Calculated properties

ordered Mg₀.₅Zn₀.₅O (space group F4̄3m, no. 216) was studied in DFT-PBE, where its formation enthalpy equals -2.0 eV per atom.
SrFeCO₂ (space group P4/mmm, no. 123) was studied in DFT-PBEsol, where its formation enthalpy equals -0.9 eV per atom.
Within DFT (LDA), manganese niobium chloride (MnNbCl₆) (space group P3̄1m, no. 162) (remark: doubtful: it includes the strain energy of another functional's geometry) is found to have a formation enthalpy of -1.3 eV per atom.
CdMnSeTe (space group Cm, no. 8) was studied in DFT-r2SCAN, where its formation enthalpy equals -0.7 eV per atom.
Cs2AuYI6 (space group P4/mmm) was studied in DFT-r2SCAN, where its formation enthalpy equals -1.5 eV per atom.
hafnium carbide (Hf₃C₂) (space group P6₃/mmc, no. 194) was studied in MACE-MPA-0 (machine-learned potential), where its formation enthalpy equals -0.8 eV per atom.
Within DFT-PBE, Mn₅CoSiAs₃ (space group Cmc2₁, no. 36) is found to have a formation enthalpy of -0.2 eV per atom.
Within DFT-r2SCAN, cobalt nickel silicide (CoNi₃Si₄) (space group Pm, no. 6) (remark: doubtful: it includes the strain energy of another functional's geometry) is found to have a formation enthalpy of -0.5 eV per atom.
ScMnCo intermetallic (space group Amm2, no. 38) was studied in MACE-MPA-0 (machine-learned potential), where its formation enthalpy equals -0.3 eV per atom.
niobium tungsten silicide (NbWSi₄) (space group F222, no. 22) was studied in PET-OMat-S (machine-learned potential), where its formation enthalpy equals -0.4 eV per atom.
Within DFT-r2SCAN, Mn2FeTe3 (space group R32) (remark: doubtful: it includes the strain energy of another functional's geometry) is found to have a formation enthalpy of -0.2 eV per atom.
Within DFT-PBE, cobalt nickel germanide (Co₄NiGe₁₀) (space group I4/mmm, no. 139) is found to have a formation enthalpy of -0.1 eV per atom.
Within DFT (LDA), In2TeS (space group R-3m) (remark: doubtful: it includes the strain energy of another functional's geometry) is found to have a formation enthalpy of -0.4 eV per atom.
LiCu3O2 (space group R-3m) was studied in SevenNet-l3i5 (machine-learned potential), where its formation enthalpy equals -0.8 eV per atom.
Within DFT-r2SCAN, RuWCN (space group Pmn2₁, no. 31) (remark: doubtful: it includes the strain energy of another functional's geometry) is found to have a formation enthalpy of 0.1 eV per atom.
Within revTPSS, ZrHfN2 (space group P4/mmm) (remark: doubtful: it includes the strain energy of another functional's geometry) is found to have a formation enthalpy of -1.9 eV per atom.
Ba2PSbO6 (space group Fm-3m) was studied in DFT (LDA), where its formation enthalpy equals -2.5 eV per atom.
Within DFT-PBE, Cs4AgF5 (space group C2/m) is found to have a formation enthalpy of -2.3 eV per atom.
Within DFT-PBE, strontium zirconium ruthenium oxide (Sr₂ZrRuO₆) (space group Pmna, no. 53) is found to have a formation enthalpy of -2.5 eV per atom.
vanadium molybdenum sulfide (VMoS₅) (space group I4mm, no. 107) was studied in LAK (remark: doubtful: it includes the strain energy of another functional's geometry), where its formation enthalpy equals -0.3 eV per atom.
Within DFT-r2SCAN, In₃BN₄ (space group P3m1, no. 156) is found to have a formation enthalpy of 0.1 eV per atom.
Within DFT-PBE, CoRuNi2Si4 (space group Pm) is found to have a formation enthalpy of -0.5 eV per atom.
Ga₂SbI (space group P6̄m2, no. 187) was studied in DFT (LDA) (remark: doubtful: it includes the strain energy of another functional's geometry), where its formation enthalpy equals -0.1 eV per atom.
W2MoSi6 (space group Immm) was studied in DFT-PBEsol (remark: doubtful: it includes the strain energy of another functional's geometry), where its formation enthalpy equals -0.5 eV per atom.